According to r²SCAN+rVV10, Os-189 Moessbauer spectrometry of C12H8Br2N2O2Os (Pc) has a signed quadrupole coupling constant (QCC) of Os of 27.90 mm/s, an electric field gradient (EFG) V_zz at osmium nuclei of 39.2 ×10²¹ V/m² and a (V_xx − V_yy)/V_zz at the Os site of 0.04.